- ScPt5As in P4/mmm, using the ScPt5P cell parameters: MACE-MPA-0 (machine-learned potential) Hill shear modulus 81.32 GPa, Hill-averaged Young's modulus 221.3 GPa, stiffness matrix element C11 341.8 GPa, stiffness matrix element C12 226.6 GPa, stiffness matrix element C13 216.6 GPa, stiffness matrix element C33 386.7 GPa
- ScTiPbN in P-6m2: MACE-MPA-0 (machine-learned potential) Hill shear modulus 57.02 GPa, Hill-averaged Young's modulus 140.7 GPa, maximum zone-centre vibrational frequency of the computational cell 397.5 cm-1, relative energy taking the P-3m1 atomic ordering with 0% unlike-species pairs as zero -23.29 meV/atom, ν_VRH 0.234, longitudinal sound velocity vl (polycrystalline) 4.563 km s⁻¹